Simulation summary

With r2SCAN+rVV10 with HSE06 band edges, we obtain for Se<sub>i</sub> in wurtzite cadmium(II) selenide a donor level (+/0) above E<sub>v</sub> of 0.45 eV and a donor ionization energy (+/0) of 1.14 eV.

Calculations on the O<sub>N</sub>–N<sub>i</sub> pair in aluminium nitride with r2SCAN meta-GGA (remark: the host may rearrange around O_N–N_i(+1)) yield a donor level (+/0) above E<sub>v</sub> of 1.19 eV.

With r2SCAN with HSE06 band edges, we obtain for S<sub>Zn</sub> in Zn<sub>4</sub>P<sub>6</sub>N<sub>12</sub>S (I-43m) a triple donor level (3+/2+) above E<sub>v</sub> of 0.11 eV, a triple donor level (3+/2+) below E<sub>c</sub> of 5.71 eV, a double donor level (2+/+) above E<sub>v</sub> of 0.86 eV, a double donor level (2+/+) below E<sub>c</sub> of 4.96 eV, a donor level (+/0) above E<sub>v</sub> of 1.65 eV and a donor ionization energy (+/0) of 4.17 eV.

Calculations on the Al<sub>Si</sub>–Mg<sub>Si</sub> pair in α-quartz silicon(IV) oxide with PBE0 (remark: the host may rearrange around Al_Si–Mg_Si(+1); the host may rearrange around Al_Si–Mg_Si(0)) yield a donor level (+/0) above E<sub>v</sub> of 1.54 eV.